{"compound": "KRhUS3", "space_group": "Cmcm", "method": "r²SCAN", "partial DOS of Rh 4d states at E_F per eV and Rh atom": 0.61, "partial DOS of U 6d states at E_F per eV and U atom": 0.069, "partial DOS of U 5f states at E_F per eV and U atom": 1.08, "partial DOS of S 3p states at E_F per eV and S atom": 0.070}
{"compound": "LaYRu2Zn", "space_group": "#44", "method": "r²SCAN", "partial DOS of La 5d states at E_F per eV and La atom": 0.29, "partial DOS of La 4f states at E_F per eV and La atom": 0.056, "partial DOS of Y 4d states at E_F per eV and Y atom": 0.30, "partial DOS of Ru 4d states at E_F per eV and Ru atom": 0.73, "partial DOS of Zn 3d states at E_F per eV and Zn atom": 0.018}
{"compound": "Pt2Te3", "space_group": "R-3m", "method": "r2SCAN+rVV10", "real part of the dielectric constant at a wavelength of 633 nm": -9.3, "optical dielectric constant (imaginary part, 633 nm)": 30}
{"compound": "La3CeCu2O8", "space_group": "#99", "method": "HSE", "size of the largest magnetic moment inside any cerium atomic sphere [μB]": 0.39}
{"compound": "LaIr2Sn2", "space_group": "#129", "system": "Ir-193 Moessbauer spectrometry", "method": "r²SCAN", "⟨δ⟩ relative to Ir metal [mm/s]": -0.24}
{"compound": "TiRh5Al4", "space_group": "#123", "method": "r²SCAN", "imaginary part of the interband dielectric function at 0.5 eV": 49, "imaginary part of the interband dielectric function at 0.75 eV": 37, "imaginary part of the interband dielectric function at 1 eV": 41, "imaginary part of the interband dielectric function at 1.25 eV": 22, "imaginary part of the interband dielectric function at 1.5 eV": 20, "imaginary part of the interband dielectric function at 2 eV": 17}
{"compound": "Ba2In2Bi2Sb", "space_group": "#12", "method": "r2SCAN+rVV10", "N(E_F) [per eV per atom]": 0.29}
{"compound": "Zr4V4Ni3Ru", "space_group": "#38", "method": "r²SCAN", "formation energy per atom [eV/atom]": -0.30}